Computed values

cubic BAs, (110) surface, 15.3-Å-thick slab / LDA / electron affinity: 4.90 eV
Ga2TeSe (space group R3m), sheet, 2 layers / PBE+D3(BJ) / mean distance to the nearest neighbour: 2.512 Å / height between the outermost atoms: 13.01 Å / mean spacing of the layers: 8.119 Å
Mg₂CdZnO₄ (space group P3m1), (112̄0) surface, 8.4-Å-thick slab / PBE / electron affinity: 4.07 eV
WSSe (space group R3m), sheet, 2-layer slab / SevenNet-l3i5+D3(BJ) (machine-learned potential) / cleavage energy: 0.61 J/m2